monoclinic HfO2 (P21/c), Sn on Hf's site next to a vacancy of O, on the O site with 3 Hf neighbours at a mean 2.08 Å, net spin 1 μB at charge +1 and 0 μB at charge 0
functional: HSE06
remark: one charge is never the lowest (negative U)
transition level above valence band (+1/0): 2.75 eV
transition level below conduction band (+1/0): 2.97 eV